DFT results

According to optB88-vdW//rev-vdW-DF2, atomic oxygen adsorbed on the Ru(0001) surface at a cyclopentadienyl precoverage of 1.9 nm⁻² (supercell area of 1.59 nm²) (remark: the same calculation in rev-vdW-DF2 missed its lab check on clean surfaces) has a formation energy referenced to gas-phase H2O and H2 of -0.63 eV.